SiO2 on 4H-SiC(11-20), O atom (bonded to 3 Si at 1.81 to 1.85 Å; 4.5 Å from the defect's centre; 0.5 Å into the amorphous SiO2 from the interface) at an O vacancy (charge +1; spin moment 1 μB; 0.6 Å into the amorphous SiO2 from the interface) in a stack by HSE06 ΔSCF (remark: atoms' shifts narrowly missed their lab check; one small model of the interface; the mean of any spin-split line) → change in the same atom's O 1s binding energy on introducing the defect 2.20 eV
monoclinic-phase (001) HfO2 on top of a-SiO2, O atom (bonded to 1 Si at 1.57 Å and 1 Hf at 1.94 Å with an angle of 162°; 2.8 Å from the defect's centre; 0.7 Å into the amorphous SiO2 from the interface) at an O vacancy (charge 0; 1.8 Å into the monoclinic HfO2 from the interface) in a stack by PBEsol ΔSCF on HSE06 geometries (remark: atoms' shifts narrowly missed their lab check; one small model of the interface) → change in the same atom's O 1s binding energy on introducing the defect -0.05 eV, initial-state O 1s binding energy shift relative to the same atom in the defect-free structure 0.13 eV, O 1s ΔBE, final-state part (with defect minus without, same atom) -0.18 eV